Calculated properties

2H-molybdenum(IV) selenide, Ag atom occupying a Mo lattice site by DD-RSH-CAM => shortest Ag–Se bond length, q = -2 2.56 angstrom, displacement of Ag from the lattice site in charge state -2 0.36 angstrom